crystal  space group  case  functional  remark  result
monoclinic Nb3VN5  #8  -  DFT-r2SCAN  -  formation energy from the elements -1.24 eV per atom
tetragonal MgSc5Ir4  #123  (110) surface, film thickness 6.6 Å  optB88-vdW  -  workfunction 4.10 eV
PbMn2Cl6  P-31m  -  EV93  -  max. atomic spin moment ms 4.492 μB
orthorhombic CaRh2B2  #70  (010) surface, film thickness 9.2 Å  DFT (LDA)  doubtful: it includes the strain energy of another functional's geometry  surface formation energy 2.10 J m-2
triclinic Cu2HfSSe2  #2  neutral xenon interstitial (Xe_i), 24-site supercell  DFT-HSE06  -  theoretical largest spacing between adjacent energy levels near the Fermi level 0.729 eV; theoretical HOMO-LUMO energy gap ΔEHL 0.722 eV
SrCuAs  P-6m2  -  DFT (LDA)  doubtful: it includes the strain energy of another functional's geometry  formation energy from the elements -0.81 eV per atom
Ba6Au2Al  Fmmm  (100) surface, 11.4 Å film  DFT-HSE06  -  workfunction 2.47 eV
orthorhombic strontium stannate (SrSnO3)  #74  tungsten-on-tin substitution (W_Sn), 1 out of 6  DFT (LDA)  doubtful: the moment doesn't fit the electron count, so bands are partly filled on this k-mesh  total spin moment ms of the cell 1.779 μB; max. atomic spin moment ms 1.256 μB
tetragonal Co8Ga  #139  zinc-on-cobalt substitution (Zn_Co) (next to 11 Co and 1 Ga), 4.17% Zn doping  DFT-PBEsol  -  a 7.457 angstrom; unit-cell edge length c 3.478 angstrom; doped-site bond distance d_avg, averaged over the 12 nearest neighbours 2.494 angstrom; lattice volume change on a per-atom basis 0.826 %
CaY2HfP4  P2/m  Sc substituting for Hf, 1 in 4  DFT-PBEsol  -  DOS near EF (about ±0.4 eV) 0.222 states/eV per atom
monoclinic InGa2As2Sb  #8  (010) surface, film thickness 10.5 Å  PET-OMat-S (machine-learned potential)  -  surface formation energy 0.45 J m-2
In5AlAs2Sb4  Pmm2  neutral In vacancy (site 5 of 5), 24-atom cell  DFT-PBEsol  -  DOS near EF (about ±0.4 eV) 0.405 states/eV per atom
monoclinic hafnium molybdate  #15  vanadium-on-molybdenum substitution, 1 out of 8  DFT-PBEsol  -  theoretical HOMO-LUMO energy gap ΔEHL 0.034 eV
TaNb2WS8  Pmm2  -  DFT-PBEsol  -  DOS near EF (about ±0.4 eV) 0.543 states/eV per atom
Nb3Si2  P4/mbm  Na substituting for Si, 1 in 12  r2SCAN+SOC  -  substitution energy 4.49 eV
trigonal K2NaRhH6  #164  barium-on-potassium substitution (Ba_K), 1 out of 12  DFT-r2SCAN  doubtful  total spin moment ms of the cell 0.333 μB; max. atomic spin moment ms 0.027 μB
Sn4SiGe3  Pm  neutral Si-on-Ge antisite (next to 1 Si and 3 Sn), 32-atom cell, from the pure elements  DFT-HSE06  doubtful: it includes the strain energy of another functional's geometry  energy of formation 0.13 eV
tetragonal Ni8Ge  #139  neutral nickel vacancy (V_Ni) (next to 1 Ge and 11 Ni), supercell size: 27 atoms, chemical potential limit: Ge-rich  DFT-r2SCAN  -  energy of formation 1.53 eV
Ba3Ca3As4P2  R32  -  optB88-vdW  doubtful: it includes the strain energy of another functional's geometry  formation energy from the elements -1.17 eV per atom
monoclinic HfPd5Cu2  #12  neutral copper vacancy (V_Cu), 32-atom supercell, referenced to the pure elements  DFT-HSE06  doubtful: it includes the strain energy of another functional's geometry  energy of formation 1.07 eV
hexagonal YAuSi  #189  -  PET-OMat-S (machine-learned potential)  -  K0 97 GPa
Fe2RuSn3  Imma  -  DFT-r2SCAN  doubtful: it includes the strain energy of another functional's geometry  energy of mixing ΔE_mix (reference states: FeSn and RuSn, both in space group P6/mmm) -58.48 meV/atom
tetragonal Hf4VGa3  #140  -  SevenNet-0 (machine-learned potential)  -  G_VRH 18.62 GPa; Young's modulus E in the Hill approximation 53.20 GPa; elastic modulus C11 146.0 GPa; elastic modulus C12 110.7 GPa; elastic modulus C13 112.8 GPa; elastic modulus C33 149.7 GPa
hexagonal Nb4InC2Se  #187  (11-20) surface, film thickness 8.1 Å  DFT-HSE06  -  DOS near EF (about ±0.2 eV) 0.361 states/eV per atom